Computed values

Compound  Space group  Case  Method  Remark  Result
MnFe4Ni5  P4/m  (101) surface, 8.9 Å film  BLYP  -  DOS within ~0.2 eV of E_F 0.891 states/eV per atom; spin polarisation near the Fermi level -64.30 %; largest atomic spin magnetic moment 3.504 Bohr magnetons
SrZn2  P6_3/mmc, hexagonal  (11-20) surface, 8.7 Å film  r²SCAN+D3(BJ)  -  DOS within ~0.2 eV of E_F 0.574 states/eV per atom
Fe3PtNi3  I4mm  (100) surface, 5.1 Å film  r2SCAN meta-GGA  doubtful: the cells may differ in a second way, such as a distortion that only some of them made, so their differences needn't come from the stated change  DOS within ~0.2 eV of E_F 0.782 states/eV per atom; spin polarisation near the Fermi level -57.26 %
Ca3IrAl3Si2  P-62m, hexagonal  (10-10) surface, 5.9 Å film  rev-vdW-DF2  -  DOS within ~0.2 eV of E_F 1.222 states/eV per atom